First-principles data

Q: What does r2SCAN+U give for AlCo₂InO₆ in R3, #146?
A: The cell volume per atom is 10 Å³/atom.